Calculated properties

PET-OMAD-S (machine-learned potential) run on Ba2NiPtSe6 (P-3m1) finished: lowest optical phonon at the zone centre (negative if imaginary) = 16.53 cm⁻¹
HSE06 hybrid DFT run on Li₂InGaSSe₃ (#1) finished: theoretical band gap = 3.0 eV
OFR2 run on SnGePb₆ (#25), at 1 GPa finished: density of states within about 0.2 eV of the Fermi level = 0.260 states/eV per atom
MS-PBEl run on HfMnAg (#107) finished: net moment = 1.0 μB/atom
MACE-MPA-0 (machine-learned potential) run on HfTiAg (P4/mmm) finished: energy of formation = -0.1 eV/atom
r2SCAN meta-GGA run on Y₅NiS₄ (#87) finished: energy of formation = -1.9 eV/atom
DFT (PBEsol) run on Cs₃KAg₂P₂ (#6) (remark: without LO-TO splitting) finished: top optical phonon = 293 cm-1
PET-OMat-S (machine-learned potential) run on LiScHfCoCu2Al3 (Pm) finished: energy of formation = -0.4 eV/atom
DFT (PBEsol) run on Ba₂ZnSO₆ (#166) finished: energy of formation = -2.0 eV/atom
MACE-MPA-0 (machine-learned potential) run on Au₃Si (#221) finished: volume = 17 Å³/atom
GAM run on NaOsBr₆ (#166), at 1 GPa finished: volume = 34 Å³/atom
PBEsol+SOC run on MgRhCo₂C (#123) finished: density of states within about 0.2 eV of the Fermi level = 0.666 states/eV per atom, largest spin moment on one atom = 0.508 μB, largest orbital moment on one atom, in size = 0.007 μB
DFT-LDA run on TiPt₂SSe₅ (#8) finished: theoretical band gap = 0.3 eV
SevenNet-l3i5 (machine-learned potential) run on Al₆NP₄As (#156) finished: energy of formation = -0.6 eV/atom
rVV10 run on C₇H₇IN₂S (#2), at 2 GPa finished: mean electron mass = 2.48 m_e
HSE06 hybrid DFT run on Sc₃O (#182), (0001) in-plane biaxial strain of +1% finished: density of states within about 0.2 eV of the Fermi level = 0.610 states/eV per atom
r2SCAN meta-GGA run on Mg3NbAu4 (P4/mmm), +2% biaxial strain in the (001) plane, other dimensions held finished: mean distance to the nearest neighbour = 2.869 Å, shortest distance from Au to its first shell of neighbours = 2.856 Å, longest distance from Au to its first shell of neighbours = 3.171 Å
r2SCAN meta-GGA run on Ga5BP4Sb2 (P3m1) finished: density = 4.689 g/cm³, mean distance to the nearest neighbour = 2.361 Å, lattice constant a = 3.901 Å, lattice constant c = 19.53 Å, mean distance from the B site to its 4 nearest neighbours = 2.311 Å
DFT (PBEsol) run on BaSr₂MgSb₂O (#107) finished: energy of formation = -1.4 eV/atom
PET-OMat-S (machine-learned potential) run on BaPdRhGe₂ (#22), at 1.5 GPa (remark: doubtful: it relaxed to a cell whose proportions differ from the given one's by over 8%) finished: volume = 22 Å³/atom
DFT (PBEsol) run on Pb₃ZrTiRuO₉ (#38), (100) in-plane biaxial strain of +2.4% (remark: doubtful: the k-mesh, or the interpolation on it, may be too coarse) finished: density of states within about 0.4 eV of the Fermi level = 0.249 states/eV per atom, spin polarisation near the Fermi level = -16.51 %, largest spin moment on one atom = 0.465 μB, energy relative to the unstrained cell = 8.634 meV/atom, mean in-plane stress, positive in tension = 3.775 GPa
DFT-LDA run on RbVBr3 (P63/mmc), -1.5% uniaxial strain along [1-100] finished: largest spin moment on one atom = 3.104 μB; vs observed: unstrained RbVBr3 (P63/mmc): ordered moment 1.53 μB (for V, neutron diffraction)
r2SCAN meta-GGA run on B20 iron monosilicide, +1.5% axial strain in the [110] direction finished: energy relative to the unstrained cell = 2.957 meV/atom, uniaxial stress, positive in tension = 5.962 GPa
WC run on Cu₅Ge (#155) finished: density of states within about 0.2 eV of the Fermi level = 0.277 states/eV per atom
r2SCAN meta-GGA run on Pt₃S₃TeSe₂ (#8), (001) in-plane biaxial strain of -0.8% finished: density of states within about 0.2 eV of the Fermi level = 0.154 states/eV per atom
DFT (PBEsol) run on MgCu2SiSSe3 (Cm), +1.6% biaxial strain in the (001) plane, other dimensions held finished: mean electron mass = 0.13 m_e
GFN1-xTB (tight binding) run on 1T-niobium disulphide, -1.2% axial strain in the [1-100] direction finished: volume = 15 Å³/atom
HSE06 hybrid DFT run on WZn₁₂ (#204) finished: density of states within about 0.4 eV of the Fermi level = 0.225 states/eV per atom
r2SCAN meta-GGA run on CaK₂Se₂ (#164), (10-10) in-plane biaxial strain of +0.8% finished: energy relative to the unstrained cell = 0.361 meV/atom, mean in-plane stress, positive in tension = 0.269 GPa
r2SCAN meta-GGA run on NbSnSe4, sheet, +3% biaxial strain in its plane finished: work function = 5.7 eV
DFT (PBEsol) run on UAu₂B₂C (#139) finished: density = 13.88 g/cm³, mean distance to the nearest neighbour = 1.945 Å, lattice constant a = 3.763 Å, lattice constant c = 11.25 Å, mean distance from the Au site to its 4 nearest neighbours = 2.318 Å
r2SCAN meta-GGA run on TiWPd₂Si₂ (#11), lattice parameters set to TiWNi₂Si₂ values finished: reflectance at 589 nm = 52.35 %, refractive index at 589 nm = 3.768, extinction coefficient at 589 nm = 2.983, refractive index at 193 nm = 2.114, extinction coefficient at 193 nm = 2.006